Calculated properties

[DFT-r2SCAN] amorphous In-Ga-Zn oxide (In:Ga:Zn = 2:1:1), O atom (bonded to 4 In; 2.95 Å from the defect) at an O vacancy holding two H (charge +2; as one H on metal and a hydroxyl; the missing O was bonded to 1 In, 1 Ga and 1 Zn; nearest metals Ga at 1.8 Å, Zn at 2.1 Å, In at 2.1 Å, Ga at 3.0 Å and Zn at 3.6 Å) (remark: not checked against measurements; a learned potential made the glass; includes a lasting rearrangement of the glass; without the cell's charged background, about 0.2 eV higher per unit of positive charge; with the core hole its sign may differ): initial-state O 1s binding-energy shift (relative to its element's mean in the defect-free film) = 0.01 eV, initial-state O 1s binding-energy shift (relative to the same atom without the defect) = 0.13 eV